We ran r2SCAN on monoclinic strontium tantalum oxide Sr₃TaO₆ in P2₁/c (remark: has imaginary modes) and found that its lowest phonon frequency ω_min (imaginary shown as negative) is -142 cm-1.
We ran r2SCAN on monoclinic SrAg(CO₃)₂ in C2/c (remark: has imaginary modes) and found that its lowest phonon frequency ω_min (imaginary shown as negative) is -52 cm-1.